The etch step (*CH2)Si(CH3)3 + HCl(g) → *CH3 + SiCl(CH3)3(g) (HCl breaking the last Si-C back bond) on SiO$_{2}$(101) surface in the α-cristobalite phase with a silanol number of 4.9 OH/nm² (single silanols) (cell area 1.63 nm²) was studied in HSE06-D3(BJ)//r²SCAN+rVV10 with a ωB97M-V cluster correction (remark: r2SCAN+rVV10 missed its lab check on barriers), where its ΔE‡ relative to the adsorbed reactants equals 1.11 eV, its E$_{TS}$ (relative to separated reactants) equals 0.78 eV, its E$_{a}$,rev (from adsorbed products) equals 2.24 eV and its overall E$_{a}$ (max. rise from any state to a later one, incl. desorption) equals 1.11 eV.